First-principles data

We ran r²SCAN+rVV10 on RuCp2 adsorbed on bare tetragonal W2N(001), of the β-Mo2N type (non-dissociative adsorption, θ = 0.68 nm⁻²) (remark: partly dissociated, with a bond stretched by over 18%; the surface is metastable, as it has a lower form) and found that its shortest bond from adsorbate Ru to surface W is 2.47 Å, its shortest bond from adsorbate C to surface W is 2.21 Å, its shortest bond from adsorbate Ru to surface N is 2.13 Å, its shortest bond from adsorbate H to surface W is 2.06 Å, its largest change in Ru-C bond length on adsorption is 1.906 Å and its largest change in C-C bond length on adsorption is 0.119 Å.